Calculated properties

Compound; Space group; Theory; Remark; ω_max(Γ) [cm^-1]
AgBiS2; R-3m; r2SCAN+rVV10; "has imaginary modes; without LO-TO splitting"; 355
PZT 50/50; #99; r2SCAN; "has imaginary modes; without LO-TO splitting"; 809
Bi2MgTe4; R-3m; r2SCAN+rVV10; without LO-TO splitting; 219
NbS2Cl2; #12; r2SCAN+rVV10; without LO-TO splitting; 599